First-principles data

PbSiGe6 [I-4], -2.25% biaxial strain in the (110) plane, other dimensions held / r2SCAN / nearest-neighbor distance averaged over all atoms: 2.432 Å / shortest Ge–X distance (X in the first shell): 2.388 Å / largest Ge–ligand distance in the first coordination shell: 2.643 Å
Au2Lu [#191], +1.2% strain applied along the [0001] axis / vdW-DF-cx / computed VBM–CBM gap: 0.00 eV
Cu4Ni5Co [#123] / PBEsol+SOC / net magnetic moment μ: 0.30 μ_B/atom
InCdLiSe3 [#8], ε_biax = +2% in the (010) plane / HSE06 / electron band mass: 0.18 m₀
YCa3NP2 [#71] / r2SCAN / hole effective mass (harmonic mean over directions): 0.307 m₀
Cu7Ge [Fm-3m] / rMS-RPBEl / cell volume per atom: 11.9 A^3/atom
CuTa4 [#87] / PET-OMat-S (machine-learned potential) / elastic stiffness c44: 64.68 GPa / Poisson's ratio νH in the Hill approximation: 0.386 / longitudinal sound speed in the polycrystalline material: 3.950 km/s / speed of sound (shear waves, polycrystal): 1.702 km/s / elastic Debye temperature θD: 221.5 K
La5CdS8 [#82] / PBEsol / cell volume per atom: 22.7 A^3/atom
YNaPo2 [#166] / LDA (VWN) / electron band mass: 0.43 m₀
VTlAgF6 [#216] / r2SCAN (remark: doubtful: the average over energy may be far from the value at the Fermi level itself, and can even change the other way) / density of states within about 0.2 eV of the Fermi energy: 0.918 states/eV per atom
Mo5Nb [#65] / HSE06 / lowest zone-center optical phonon frequency (negative if imaginary): 171.5 cm^-1
Ni15CoFe4 [#123] / optPBE-vdW / net magnetic moment μ: 1.10 μ_B/atom